{"compound": "Al2InGa5As7Sb", "space_group": "Pm, no. 6", "method": "DFT (r2SCAN)", "In3Ga5As7Sb–Al3Ga5As7Sb mixing energy (Pm endmembers as reference) [meV/atom]": 6.082}